{"formula": "Pb6SrY", "sg": "#225", "xc": "OFR2", "remark": "doubtful", "mixing energy relative to YPb3 and SrPb3 in the Pm-3m structure [meV per atom]": 1.833}